Simulation summary

Within PBEsol, potassium- and Ta-codoped perovskite CaTiO3 (1 K for Ca, 1 Ta for Ti, 8 f.u.) (space group P1, single quasi-random configuration, relaxed stress-free cell, referred to pseudocubic axes a ≤ b ≤ c) (remark: not checked against measurements; the perovskite cell's tilts and polarity may come from its cation order) is found to have a mean octahedron–anion–octahedron bond angle of 155.7 degrees and a max. cell-angle deviation from 90° of 0.9 degrees.